At the r2SCAN level, BaCsSb (P4/nmm, #129) (remark: doubtful) shows a directionally averaged hole effective mass (harmonic mean) of 1.231 m0. At the LDA level, Na$_2$P$_2$Si (Ibam, #72) shows a directionally averaged hole effective mass (harmonic mean) of 1.138 m0. At the PBEsol level, Al$_4$GaP$_5$ (I-4, #82) shows a directionally averaged hole effective mass (harmonic mean) of 0.318 m0, a G$_{VRH}$ of 47.05 GPa, a Hill-averaged Young's modulus of 119.5 GPa, a c$_{11}$ of 139.6 GPa and a c$_{12}$ of 54.86 GPa. At the PBEsol level, Mg4GeSe5 (I4/m) shows a directionally averaged hole effective mass (harmonic mean) of 0.214 m0, a G$_{VRH}$ of 41.97 GPa, a Hill-averaged Young's modulus of 103.7 GPa, a polycrystalline Poisson's ratio ν (Hill average) of 0.235 and a longitudinal wave velocity of the polycrystalline aggregate of 5.158 km/s. According to TM, AgBaNaSe$_4$Sn (I-4, #82) has a directionally averaged hole effective mass (harmonic mean) of 0.899 m0. According to r2SCAN+D3(BJ)-ATM, MgNa$_2$Se$_4$Sn (I-4, #82) has a directionally averaged hole effective mass (harmonic mean) of 0.630 m0. According to mBJ, AuO$_2$Rh (R-3m, #166) has a directionally averaged hole effective mass (harmonic mean) of 2.693 m0. According to PBEsol, Br$_4$IIn$_4$Tl (Imm2, #44) (remark: doubtful) has a directionally averaged hole effective mass (harmonic mean) of 0.246 m0.